First-principles data

PBEsol (partly with r2SCAN force constants) + T-matrix and Boltzmann transport gives interstitial Ti in cubic BAs (F-43m) (charge +1, 3 unpaired electrons, no free-carrier scattering, 1e20 defects/cm³, 300 K, relaxation-time approximation) (remark: the same calculation in r2SCAN missed its lab check on dopants that give free carriers; leaves out scattering by the defect's spin or reorientation) a phonon frequency (below which 50% of the heat is carried) of 2.0 THz and a phonon mean free path (below which 50% of the heat is carried) of 780 nm. r2SCAN + T-matrix and Boltzmann transport predicts that nitrogen incorporated on the antimony sublattice in zinc blende AlSb (defect charge -1, spin moment 1 μ_B, 1×10²⁰ defects per cm³, 300 K, BTE-RTA, phonon-electron scattering not included) (remark: this method missed its lab check on dopants that give free carriers; the defect's scattering is probably a little low; leaves out scattering by the defect's spin or reorientation) has a phonon frequency (below which 50% of the heat is carried) of 1.1 THz and a phonon mean free path (below which 50% of the heat is carried) of 470 nm.